DFT results

A gallium-on-boron substitution (4-fold site) in KB3H8 [Cmcm] (1 out of 12) was studied in r²SCAN50, where its computed largest gap near E_F equals 9.581 eV and its computed gap between the highest occupied and lowest unoccupied levels equals 9.581 eV.